Crystal, Symmetry, System, Functional, Energy of substitution [eV]
TaW2Mo, "P4/mmm, #123", "Sc_Ta, 1 out of 8", HSE06, 1.43
Y2Cu2Te, "P-6m2, #187", "Fe_Cu (site 2 of 2), 1 out of 12", PBEsol, 0.87